[r2SCAN] LiSr2TaO5(011) slab in Imma: surface energy = 1.0 J/m2
[r2SCAN] Mg10Ni3O16(110) slab in Pmmn, no spin: surface energy = 1.2 J/m2